DFT results

| Compound | Symmetry | System | Method | Remark | E$_{vac}$ − E$_{VBM}$ [eV] | expt. |
|---|---|---|---|---|---|---|
| HgCdSeTe(11-20) slab | R3m, rhombohedral | 6.8 Å slab | HSE | - | 5.76 | - |
| tantalum vanadium oxide (TaVO$_{5}$) | P2$_{1}$/m, monoclinic | (010) slab, 9.4 Å slab | GGA-PBE | - | 6.41 | - |
| ZrPtSi | F-43m | (110) surface, 10.7 Å film | LDA | - | 4.10 | - |
| indium telluride (In$_{2}$Te$_{5}$) | Cmc2$_{1}$, orthorhombic | two-dimensional structure, 1 layer thick | PBEsol+D3 | - | 5.00 | - |
| vacancy-ordered double perovskite Cs$_{2}$PbCl$_{6}$(110) slab | - | 3.8 Å slab | HSE06@PBE | - | 8.17 | - |
| BiSbSeTe2 | R3m | sheet, 1 layer | revPBE+D3(BJ) | - | 5.09 | - |
| Bi2Te3 | R-3m | sheet, 3 layers | PBE+rVV10L | - | 5.04 | Bi2Te3 (R-3m): ionisation energy 5.3 eV (photoemission threshold) |
| CuCl | - | (110) film, about 9 Å thick | PBE+D3(BJ) | - | 5.21 | - |
| ordered AlP$_{0.5}$Sb$_{0.5}$(11-20) slab | R3m, rhombohedral | 8.2 Å slab | HSE | - | 5.54 | - |
| tungsten molybdenum sulfide (W$_{2}$MoS$_{6}$) | Cm, monoclinic | two-dimensional structure, 1 layer thick | PBE+D3(BJ) | - | 5.73 | - |
| gold oxide (Au$_{2}$O$_{3}$) | Fdd2, orthorhombic | (010) slab, 6.4 Å slab | HSE06@PBE | - | 7.36 | - |
| rock-salt SnTe(001) slab | Fm-3m, cubic | 12.8 Å slab | HSEsol | doubtful: the step to a band edge, which was taken from another method's bands, may not hold here | 4.46 | - |
| chalcopyrite MgSiN2 | I-42d | (110) surface, 6.5 Å film | HSE06@PBE | - | 6.15 | - |
| rock-salt MgSe(110) slab | Fm-3m, cubic | 7.8 Å slab | GGA-PBEsol | - | 5.10 | - |
| antifluorite Na$_{2}$Te(111) slab | - | 8.4 Å slab | GGA-PBEsol | - | 4.17 | - |
| Ga4TeSeS2 | Cm | sheet, 1 layer | LDA | doubtful | 5.76 | - |
| magnesium tin oxide (Mg$_{2}$SnO$_{4}$) | Pbam, orthorhombic | (010) slab, 4.9 Å slab | GGA-PBE | - | 6.20 | - |
| Ga6TeSe3S2 | Cm | sheet, 1 layer | LDA | doubtful | 6.03 | - |
| bulk Janus 3R-MoSSe | - | two-dimensional structure, 2 monolayers | HSE03 | doubtful | 4.79 | - |
| AlN | - | sheet | GGA-PBEsol | - | 5.42 | - |
| beryllium zinc sulfide (BeZn$_{2}$S$_{3}$) | P3m1, trigonal | (11-20) slab, 5.5 Å slab | LAK | - | 6.56 | - |
| ordered Mg$_{0.5}$Cd$_{0.5}$Te(11-20) slab | P3m1, trigonal | 6.9 Å slab | WC | - | 5.56 | - |
| ordered Hg$_{0.2}$Mg$_{0.8}$Te(100) slab | I-4, tetragonal | 20.4 Å slab | RPBE | - | 5.47 | - |
| KCaCO$_{3}$F(11-20) slab | P-6m2, hexagonal | 7.6 Å slab | GGA-PBEsol | - | 5.76 | - |
| GaAl$_{3}$As$_{3}$Sb(010) slab | Cm, monoclinic | 8.1 Å slab | PBE+D3(BJ) | - | 5.14 | - |
| barium lanthanum niobium oxide (Ba$_{2}$LaNbO$_{6}$) | C2/m, monoclinic | (010) slab, 9.2 Å slab | PW91 | - | 5.03 | - |
| aluminum gallium nitride (AlGa$_{2}$N$_{3}$) | Imm2, orthorhombic | (100) slab, 6.3 Å slab | HSE06@PBE | - | 6.59 | - |
| ordered W$_{0.5}$Mo$_{0.5}$O$_{3}$ | Pm, monoclinic | two-dimensional structure, 2 monolayers | GGA-PBE | doubtful | 7.57 | - |
| Al$_{4}$GeO$_{8}$(001) slab | C2/m, monoclinic | 7.6 Å slab | LAK | - | 6.90 | - |
| SiGe$_{5}$C$_{6}$(10-10) slab | P31m, trigonal | 14.3 Å slab | rVV10 | - | 4.59 | - |
| α-cristobalite SiO2 | P41212 | (100) surface, 7.6 Å film | GGA-PBE | - | 8.02 | SiO2 (amorphous): ionisation energy 9.4 eV |
| SnGe | R-3m | (11-20) surface, 6.6 Å film, hydrogen-capped | r²SCAN | - | 4.86 | - |